Simulation summary

The etch step *Ti + *OH + HCl(g) → *Ti-Cl + H2O(g) (HCl turning OH into H2O; once the site has reacted with 1 HCl) on clean anatase TiO₂ (101) slab (1.16 nm² cell) was studied in transition-state theory on HSE06-D3(BJ)//r2SCAN+rVV10 (remark: not checked against measurements; the barrier may be largely the molecule's release from another site; the products lie above the transition state), where its log10(rate/s⁻¹) per free site, from the gas at 1 Torr and 250 °C equals 4.3, its log10(rate/s⁻¹) per free site, from the gas at 1 Torr and 600 °C equals 3.7, its log10 of the first-order rate constant in s⁻¹ for reaction of the adsorbed reactant at 25 °C equals 4.0, its log10 of the first-order rate constant in s⁻¹ for reaction of the adsorbed reactant at 250 °C equals 7.9 and its log10 of the first-order rate constant in s⁻¹ for reaction of the adsorbed reactant at 600 °C equals 9.9.
Within RPBE ΔSCF on r2SCAN+rVV10 geometries, a surface Ni atom (bonded to 6 Al and 4 Ni, and to Si of the adsorbate; 0.1 Å below the adsorbate-free surface's top heavy atom) beside reacted SiH3Cl (split into SiH3 (on Ni) and Cl (on Al and Ni)) on clean NiAl(110) surface (coverage 1.08 per nm²) (remark: its lab check passed, but had no case like this; other products may be lower) is found to have a Ni 2p3/2 binding energy (referenced to the Fermi level, calibrated to one measured line) of 853.14 eV and an E_B(Ni 2p3/2) − E_B(substrate Ni 2p3/2) of 0.26 eV.
Within LAK on r2SCAN geometries, an O atom (bonded to 2 In and 1 Ga; 3.71 Å from the defect) at an O vacancy (charge 0; the missing O was bonded to 2 In and 1 Ga; nearest metals In at 2.2 Å, In at 2.3 Å, Ga at 2.9 Å, In at 3.0 Å and Zn at 3.4 Å) in a-InGaZnO (In:Ga:Zn = 2:3:1) (remark: such values missed their lab check; a learned potential made the glass; it may ionize in a larger cell) is found to have a ¹⁷O quadrupolar coupling constant C_Q of 3.64 MHz.
Within r2SCAN+rVV10, a shorted capacitor of polar (Pca21) Hf0.5Zr0.5O2 (001) between O-ended IrO2(100) electrodes (8 cation planes thick, ordered alloy, rutile IrO2 strained to fit the film, abrupt single-domain model, polarization counted from cubic fluorite, polarized from bottom to top, with one O moved from the film's outermost layer into the electrode at the bottom interface, one per 79 Å², neutral cell, planes counted from the interface that the polarization points away from) (remark: not checked against measurements; the defect is spread over several sites; the film became distorted at an interface) is found to have an out-of-plane component of the cation–anion relative polar displacement for cation layer 2 of 0.12 Å, an out-of-plane component of the cation–anion relative polar displacement for cation layer 3 of 0.19 Å, an out-of-plane component of the cation–anion relative polar displacement for cation layer 4 of 0.20 Å, an out-of-plane component of the cation–anion relative polar displacement for cation layer 5 of 0.20 Å, an out-of-plane component of the cation–anion relative polar displacement for cation layer 6 of 0.20 Å and an out-of-plane component of the cation–anion relative polar displacement for cation layer 7 of 0.19 Å.
wurtzite GaN with Gd on 50% of the cation sites (stress-free, one quasi-random Ga24Gd24N48 cell) was studied in r²SCAN (remark: not checked against measurements), where its a lattice parameter equals 3.592 Å and its c equals 5.311 Å.
the Σ5 (310)[001] symmetric tilt grain boundary in diamond-cubic Ge was studied in r²SCAN (remark: from thin grains and few k-points, so it can be tenths of an eV off), where its highest occupied level vs. bulk VBM equals -0.34 eV and its E_LUL − E_CBM,bulk equals 0.33 eV.
Tetrakis(dimethylamido)hafnium adsorbed on a full inhibitor layer of acetylacetone (enol) (bound by Hacac → C5H7O2* + ½ H2; 3.4 per nm²), less one molecule per cell, on clean TiN(100) surface (1.78 nm² cell) was studied in transition-state theory on r2SCAN+rVV10 (remark: not checked against measurements; with estimated vibrations), where its Arrhenius activation energy of molecular desorption at 250 °C equals 0.69 eV, its log10 of the pre-exponential factor for molecular desorption in s⁻¹ at 250 °C equals 19.1, its log10 of the rate constant for non-dissociative desorption in s⁻¹ at 150 °C equals 10.9 and its log10 of the rate constant for non-dissociative desorption in s⁻¹ at 250 °C equals 12.5.
An aluminum-for-tin substitution (Al_{Sn}) in rutile tin(IV) oxide (charge -1) was studied in r²SCAN (remark: such values missed their lab check), where its initial-state O 1s core-level binding-energy shift relative to the perfect crystal, averaged over 6 atoms 2.0 Å from the defect center equals -0.83 eV and its initial-state O 1s core-level binding-energy shift relative to the perfect crystal, averaged over 4 atoms 3.6 Å from the defect center equals -0.37 eV.